Computed values

Formula & Case & Theory & Remark & Quadrupole coupling C_Q of ¹¹⁵In [MHz] \\
\hline
low-density amorphous InGaZnO$_4$ (5.53 g/cm³) & In atom (bonded to 5 O and 1 H; to 5 O without the defect; 2.34 Å from the defect) at interstitial H (charge -1; as H on metal; nearest metals In at 1.9 Å, In at 2.3 Å, Ga at 3.2 Å, In at 3.2 Å and In at 3.3 Å) & HSE06 on r2SCAN geometries & such values missed their lab check, which had only other elements; a learned potential made the glass; usually not the lowest form at this charge & -366 \\